DFT results

non-crystalline InGaZnO4, 14 non-hydroxyl O atoms (those within 4 Å of the defect) at interstitial H (charge +1; as a hydroxyl; nearest metals In at 2.5 Å, In at 2.7 Å, Ga at 2.7 Å, Ga at 2.9 Å and In at 3.1 Å) | r2SCAN meta-GGA (remark: not checked against measurements; a learned potential made the glass; without the cell's charged background, about 0.2 eV higher per unit of positive charge) | mean initial-state O 1s binding-energy shift (relative to the same atoms without the defect): 0.06 eV